Q: What does r2SCAN give for half-Heusler MnNiSb (space group F-43m)?
A: The formation energy from the elements is -0.38 eV atom⁻¹.

Task: estimate the r2SCAN result for Ge2LaPd2 (space group I4/mmm).
Answer: volumetric mass density 8.48 g cm⁻³, E_hull (compound itself excluded from the hull) -26 meV atom⁻¹, cohesion energy 4.86 eV atom⁻¹ and total density of states (TDOS) at EF 0.52 per eV per atom

Q: What does r2SCAN give for O6Pa2Sr (space group P4/mmm)?
A: The formation energy from the elements is -3.74 eV atom⁻¹.

Q: What does PBE give for Cu2LiSe4Ta (space group Pma2)?
A: The V/N is 24.7 A^3/atom.

Task: estimate the r2SCAN result for AgF4Mn (space group P21/c).
Answer: volumetric mass density 5.09 g cm⁻³, E_hull (compound itself excluded from the hull) -12 meV atom⁻¹ and cohesion energy 3.92 eV atom⁻¹

Task: estimate the HSE06 result for wurtzite AlN (space group P63mc).
Answer: theoretical Eg (direct) 5.62 eV, volumetric mass density 3.28 g cm⁻³ and E_hull (compound itself excluded from the hull) -1506 meV atom⁻¹
As measured, it has a band gap of 5.9 eV (hexagonal, 293 K) and a density of 3.26 g/cm³ (2H).

Task: estimate the G0W0 from r2SCAN (with r2SCAN's spin-orbit coupling added) result for CdHf2O6Sr (space group Pmc21).
Answer: theoretical G0W0+SOC direct band gap 4.95 eV and theoretical difference between the direct and fundamental band gaps (G0W0+SOC) 0.07 eV

Q: What does DD-r2SCANH with spin-orbit coupling give for Cs2LiScI6 (space group R-3m)?
A: The difference between the lowest direct and fundamental band gaps (E_dir − Eg) in DD-r2SCANH is 0.00 eV.

Task: estimate the PBE result for Co7Y2 (space group R-3m).
Answer: magnetic moment 0.98 μB per atom
In the lab, Co7Y2 (phase not stated) shows a saturation moment per atom of 0.822 μB.

Task: estimate the optB86b-vdW result for NbI2Br3 (space group P63/mmc).
Answer: magnetic moment 0.00 μB per atom

Q: What does r2SCAN give for Hg5Te3 (space group P3m1)?
A: The formation energy from the elements is -0.10 eV atom⁻¹.

Task: estimate the r2SCAN result for Sc5Re2C7 (space group Cmmm).
Answer: V/N 12.2 A^3/atom